Calculations on Ag on Ti's site in tetragonal SrTiO3 [I4/mcm] (net spin 0 μB at charge +1 and 1 μB at charge 0) with HSE06 (remark: the same atoms are lower as another defect; one charge is never the lowest (negative U); the carrier changes its orbital on the way; depends on the cell's size; may include a distortion of the host itself; such barriers missed their lab check, and real ones can be far lower) yield a Marcus barrier height for electron trapping at the defect with charge +1 of 0.41 eV, a height of the crossing point above the initial-state minimum in the configuration coordinate diagram, hole capture at q = 0 of 0.00 eV and a Marcus-theory energy barrier to hole capture, initial charge 0 of 0.00 eV. With LAK on r²SCAN geometries, we obtain for a Zn atom (bonded to 5 O; to 4 O without the defect; 2.34 Å from the defect) at interstitial H (charge -1; as a hydroxyl; nearest metals Zn at 2.3 Å, Zn at 2.4 Å, Zn at 2.5 Å, Zn at 2.6 Å and In at 2.8 Å) in amorphous In-Ga-Zn-O (In:Ga:Zn = 2:1:3) (remark: such values missed their lab check; a learned potential made the glass; metals trap two of the electrons, and in HSE06 such forms are almost never as stable as charge +1; includes a lasting rearrangement of the glass) a ⁶⁷Zn quadrupolar coupling constant C_Q of 12.9 MHz. With HSE06 ΔSCF on r²SCAN+rVV10 geometries, we obtain for an F atom (in CF2; bonded to C; one of 2 alike) of reacted CF2 (turned into CClF2 (with Cl from the slab, on Si)) on Cl-terminated Si(111) (one Cl per top-layer Si atom) (surface coverage 0.87 nm⁻²) (remark: other products may be lower) a binding energy E_b of the fluorine 1s level with respect to the vacuum level of the surface without adsorbates (calibrated to one measured line) of 692.02 eV. Calculations on Pd on an interstitial site at the Shockley partial with a 90° angle between Burgers vector and dislocation line in Ge [Fd-3m] (Burgers vector 1/6⟨112⟩, line along ⟨110⟩, glide plane (111), core structure: glide set, with the double-period reconstruction, one defect per 16.1 Å of line) with r²SCAN yield a d_NN(Pd), bulk, q = 0 of 2.47 angstrom, a Löwdin atomic charge on Pd in the bulk (q = 0) of 0.37 e and a bulk defect relaxation volume (q = 0) of 15.0 Å3.